(100)-oriented MoCoGa surface (I4mm), 11.0 Å thick by HSE -> magnetic moment 0.66 μB/atom
(010)-oriented Sc2V2O7 surface (C2/m), 4.4 Å thick by r2SCAN+SOC -> magnetic moment 0.18 μB/atom
(010)-oriented MnPt2Zn8 surface (Immm), 3.5 Å thick by optB88-vdW (remark: not the ground state) -> magnetic moment 0.39 μB/atom
Co3Ni2Al5, (101) film, about 11 Å thick ({510} on the underlying cubic axes), with Cu for the outermost Al by r²SCAN -> magnetic moment 0.24 μB/atom